{"formula": "NiCo2B", "sg": "Pnma", "case": "+1.5% biaxial strain in the (001) plane", "xc": "GGA-PBEsol", "longest center-to-vertex distance in the Ni coordination polyhedron [Å]": 2.048, "strain perpendicular to the (001) plane [%]": -1.610}
{"formula": "NiZrF6", "sg": "Fm-3m", "xc": "RPBE", "net magnetization [μB/atom]": 0.25}